- PtAgBi2 in P-3m1, (11-20) surface, 8.9 Å film: hybrid DFT (HSE06) computed VBM–CBM gap 0.0 eV
- trigonal Pd<sub>7</sub>Pt<sub>2</sub> in No. 162: hybrid DFT (HSE06) computed VBM–CBM gap 0.0 eV
- tetragonal PdSrTe in No. 109: hybrid DFT (HSE06) computed VBM–CBM gap 0.6 eV
- monoclinic ordered CuIn<sub>0.5</sub>Ga<sub>0.5</sub>SeTe in No. 5: PBEsol+D3 (remark: doubtful: the gap is so narrow that the bands may be crossed or inverted) computed VBM–CBM gap 0.1 eV
- ZrNb3C3 in R3m: hybrid DFT (HSE06) computed VBM–CBM gap 0.0 eV
- (110) tetragonal GaRu<sub>4</sub>Y<sub>5</sub> surface in No. 123, 9.6 Å thick film: hybrid DFT (HSE06) computed VBM–CBM gap 0.0 eV
- (100) tetragonal Ni<sub>2</sub>SnTi<sub>2</sub> surface in No. 136, 13.5 Å thick film: HISS computed VBM–CBM gap 0.0 eV
- cubic Hf<sub>3</sub>NZr in No. 221: r²SCAN+D3(BJ) computed VBM–CBM gap 0.0 eV
- (001) cubic B<sub>12</sub>Zr surface in No. 225, 11.0 Å thick film: sX-LDA computed VBM–CBM gap 0.0 eV [expt.: bulk B12Zr (Fm-3m): band gap = 0 eV (a metal, no gap)]
- triclinic C<sub>16</sub>N<sub>8</sub>H<sub>48</sub>Br<sub>3</sub>Cl in No. 1: hybrid DFT (HSE06) computed VBM–CBM gap 6.2 eV
- (110) tetragonal H<sub>4</sub>N<sub>2</sub>Sr surface in No. 141, 9.6 Å thick film: mTASK (remark: doubtful: the result may have an error that comes from the set-up or the analysis) computed VBM–CBM gap 4.3 eV
- rhombohedral GdOPZn in No. 166: hybrid DFT (HSE06) computed VBM–CBM gap 2.0 eV
- W4Ni3 in Cm, (010) surface, 5.3 Å film: WC computed VBM–CBM gap 0.0 eV
- (0001) rhombohedral Mo<sub>3</sub>Ta<sub>2</sub> surface in No. 166, 9.3 Å thick film: HSE12s computed VBM–CBM gap 0.0 eV
- Sr3Pd7Al2 in R-3m: hybrid DFT (HSE06) computed VBM–CBM gap 0.0 eV
- (11-20) hexagonal BaPt surface in No. 194, 10.0 Å thick film: HSE12 computed VBM–CBM gap 0.0 eV
- rhombohedral Cl<sub>2</sub>Ti in No. 160, nanosheet, N = 2 layers: r²SCAN+D3(BJ) computed VBM–CBM gap 1.0 eV
- (101) tetragonal BeCu<sub>2</sub>I<sub>4</sub> surface in No. 121, 21.0 Å thick film: r²SCAN+D4 computed VBM–CBM gap 3.0 eV
- (10-10) hexagonal BaCu<sub>2</sub>Si surface in No. 194, 7.2 Å thick film: hybrid DFT (HSE06) computed VBM–CBM gap 0.0 eV
- Hf4TiN5 in I4/m: hybrid DFT (HSE06) computed VBM–CBM gap 0.0 eV
- (110) tetragonal ordered Mg<sub>0.8</sub>Zn<sub>0.2</sub>Ag surface in No. 123, 4.6 Å thick film: hybrid DFT (HSE06) computed VBM–CBM gap 0.0 eV
- Y2IrSi2, (100) film, about 13 Å thick (on the ordered crystal's own axes), with La for the outermost Y: hybrid DFT (HSE06) computed VBM–CBM gap 0.0 eV
- (100) tetragonal CaGaZn<sub>3</sub> surface in No. 107, 4.2 Å thick film: WC computed VBM–CBM gap 0.0 eV
- Zr5Fe4Rh in P4/mmm, (110) surface, 6.7 Å film: hybrid DFT (HSE06) computed VBM–CBM gap 0.0 eV
- (11-20) rhombohedral ordered Ca<sub>2</sub>NCl<sub>0.5</sub>I<sub>0.5</sub> surface in No. 166, 5.5 Å thick film: hybrid DFT (HSE06) computed VBM–CBM gap 1.3 eV
- (110) tetragonal ordered Ta<sub>0.25</sub>Nb<sub>0.75</sub>Ru surface in No. 123, 10.7 Å thick film: hybrid DFT (HSE06) computed VBM–CBM gap 0.0 eV
- (100) tetragonal GaLaRh surface in No. 129, 4.3 Å thick film: DFT-PBEsol computed VBM–CBM gap 0.0 eV
- rhombohedral S<sub>6</sub>Sn<sub>2</sub>V in No. 148, nanosheet, N = 2 layers: r²SCAN+D3(BJ) computed VBM–CBM gap 0.0 eV
- monoclinic Sb<sub>8</sub>Se<sub>3</sub> in No. 12: r²SCAN+rVV10 computed VBM–CBM gap 0.0 eV
- (11-20) rhombohedral ordered InP<sub>0.75</sub>As<sub>0.25</sub> surface in No. 160, 4.2 Å thick film: DFT (r2SCAN) computed VBM–CBM gap 2.0 eV
- rhombohedral Al<sub>2</sub>As<sub>2</sub>In<sub>4</sub>P<sub>3</sub>Sb in No. 146: DFT-PBEsol computed VBM–CBM gap 0.2 eV
- (110) cubic CaSnSr surface in No. 216, 16.3 Å thick film: DFT (r2SCAN) computed VBM–CBM gap 0.6 eV